Calculations on Ti2CuPd5 [I4/mmm] (-2.4% biaxial strain in the (001) plane) with CHGNet 0.3.0 (machine-learned potential) yield a softest optical mode frequency at q = 0 (negative if unstable) of 23.95 cm-1.